Computed values

Within r²SCAN, C1 In1 Zr2 in R-3m is found to have a formation energy of -0.81 eV per atom.